Computed values

1. clean Si(001)-2×1, band of the twist of GeH2 bonded to Ge and Si (one mode per cell) at the reacting site after the step Ge2H6(g) → Ge2H5* + H* (at neighbouring atoms of two dimers in one row (bare Si and bare Si)), 2.4 nm² cell: r²SCAN+rVV10 (remark: the product may have lower forms) harmonic wavenumber 610 cm-1, harmonic wavenumber with D in place of H 441 cm-1
2. SiO2 (amorphous, surface OH: 4.1 nm⁻²), band of the antisymmetric Si-O stretch of O bonded to two Si (mixed with the rock of CH3 bonded to N; one mode per cell) at the reacting site after the step O-H* + SiMe3(NMe2) → O-SiMe2(NMe2)* + CH4, supercell cross-section 1.5 nm²: rev-vdW-DF2 (remark: such values missed their lab check in r2SCAN+rVV10; one small patch, and a learned potential made the glass; the product may have lower forms) harmonic wavenumber 1087 cm-1